DFT results

| Crystal | Functional | Remark | log₁₀ of the upper-bound high-pressure-limit rate coefficient in s⁻¹ at 200 °C | log₁₀ of the upper-bound high-pressure-limit rate coefficient in s⁻¹ at 300 °C | log₁₀ of the upper-bound high-pressure-limit rate coefficient in s⁻¹ at 400 °C |
|---|---|---|---|---|---|
| gas-phase reaction SiH2 → SiH + H | a collision-limit estimate on CCSD(T)//PBE0-D3(BJ) | not checked against measurements | -19.1 | -12.9 | -8.6 |
| gas-phase reaction InH3(OMe2) → InH3 + Me2O | a collision-limit estimate on ωB97M-V//PBE0-D3(BJ) | not checked against measurements | 10.0 | 11.1 | 11.8 |